crystal & space group & theory & remark & result \\
\hline
tetragonal WRu₂Al & P4/mmm & PET-OMat-S (machine-learned potential) & - & C44 149.3 GPa; Poisson's ratio (Hill) 0.299; longitudinal sound speed in the polycrystalline material 5.804 km s⁻¹; polycrystalline shear wave velocity 3.110 km s⁻¹; θD^el 426.5 K \\
tetragonal WRuNi₂ & P4/mmm & MACE-MPA-0 (machine-learned potential) & - & C44 150.3 GPa; Poisson's ratio (Hill) 0.300; longitudinal sound speed in the polycrystalline material 5.646 km s⁻¹; polycrystalline shear wave velocity 3.018 km s⁻¹; θD^el 429.8 K \\
D022 MoNi3 & I4/mmm & MACE-MPA-0 (machine-learned potential) & - & C44 136.7 GPa; Poisson's ratio (Hill) 0.319; longitudinal sound speed in the polycrystalline material 6.470 km s⁻¹; polycrystalline shear wave velocity 3.335 km s⁻¹; θD^el 485.4 K \\
rhombohedral Cd₂Hg₂STe₃ & R3m & DFT (PBEsol) & - & C44 12.05 GPa; Poisson's ratio (Hill) 0.359; longitudinal sound speed in the polycrystalline material 3.026 km s⁻¹; polycrystalline shear wave velocity 1.418 km s⁻¹; θD^el 149.8 K \\
tetragonal CaLa₂ThN₄ & I4/mmm & PET-OMat-S (machine-learned potential) & - & C44 69.30 GPa; Poisson's ratio (Hill) 0.289; longitudinal sound speed in the polycrystalline material 5.354 km s⁻¹; polycrystalline shear wave velocity 2.917 km s⁻¹; θD^el 370.6 K \\
hexagonal Pd₃Au₃Ag & P6₃/m & EAM (force field) & - & C44 28.39 GPa; Poisson's ratio (Hill) 0.397; longitudinal sound speed in the polycrystalline material 3.798 km s⁻¹; polycrystalline shear wave velocity 1.572 km s⁻¹; θD^el 210.2 K \\
tetragonal Tl₂SeI₄ & I4/mmm & PET-MAD-S 1.6 (machine-learned potential) & - & C44 5.54 GPa; Poisson's ratio (Hill) 0.260; longitudinal sound speed in the polycrystalline material 1.956 km s⁻¹; polycrystalline shear wave velocity 1.114 km s⁻¹; θD^el 106.0 K \\
tetragonal Nb₂RhCo & P4/mmm & PET-OMat-S (machine-learned potential) & - & C44 79.39 GPa; Poisson's ratio (Hill) 0.384; longitudinal sound speed in the polycrystalline material 5.259 km s⁻¹; polycrystalline shear wave velocity 2.285 km s⁻¹; θD^el 310.8 K \\
tetragonal Ni₁₅Sn₄Sb & P4/mmm & PET-OMat-S (machine-learned potential) & - & C44 89.89 GPa; Poisson's ratio (Hill) 0.304 \\
Y5Bi4Se & I4/m & SevenNet-l3i5 (machine-learned potential) & - & C44 11.90 GPa; Poisson's ratio (Hill) 0.300; longitudinal sound speed in the polycrystalline material 3.296 km s⁻¹; polycrystalline shear wave velocity 1.763 km s⁻¹; θD^el 187.8 K \\
tetragonal AgHg₂AlS₄ & I-42m & PET-OMat-S (machine-learned potential) & - & C44 25.41 GPa; Poisson's ratio (Hill) 0.351; longitudinal sound speed in the polycrystalline material 3.746 km s⁻¹; polycrystalline shear wave velocity 1.795 km s⁻¹; θD^el 207.8 K \\
rhombohedral AuInSn₂ & R3m & PET-OMAD-S (machine-learned potential) & doubtful: it relaxed to a cell whose proportions differ from the given one's by over 8% & C44 11.80 GPa; Poisson's ratio (Hill) 0.437; longitudinal sound speed in the polycrystalline material 2.599 km s⁻¹; polycrystalline shear wave velocity 0.867 km s⁻¹; θD^el 99.77 K \\